First-principles data

[r2SCAN+D3(BJ)+SOC] monoclinic Li₂LaSbTe₃S (Pm): V/N = 27.9 Å³ per atom
[SG4] Fr2ZnCdAs2 (P-6m2): V/N = 32.9 Å³ per atom
[GGA-PBEsol] Cr3Ni (Pm-3n), +1% biaxial strain in the (001) plane: V/N = 11.1 Å³ per atom
[r2SCAN+rVV10] PbGe2Si5 (Pmm2), at 8 GPa: V/N = 21.0 Å³ per atom
[GGA-PBEsol] AlIn3S4 (Pm): V/N = 22.4 Å³ per atom
[HSE] hexagonal NbNi₇ (P-6m2): V/N = 11.2 Å³ per atom
[HSE] tetragonal CuAlSiTe₄ (I-4): V/N = 29.8 Å³ per atom
[r2SCAN+rVV10] orthorhombic CrSCl (Pmmn): V/N = 19.9 Å³ per atom